Simulation summary

When Mo2WB2 in P4/mbm is calculated with PET-MAD-S 1.6 (machine-learned potential), the lowest optical phonon at the zone centre (negative if imaginary) is 114.7 cm⁻¹. When CsYSSe in R3m is calculated with r²SCAN, the lowest optical phonon at the zone centre (negative if imaginary) is 58.37 cm⁻¹, the mean lattice thermal conductivity at 300 K is 3.038 W/(m K), the lattice thermal conductivity across the c axis at 300 K is 3.566 W/(m K), the lattice thermal conductivity along the c axis at 300 K is 1.984 W/(m K) and the mean lattice thermal conductivity at 300 K with a single isotope of each element is 3.058 W/(m K).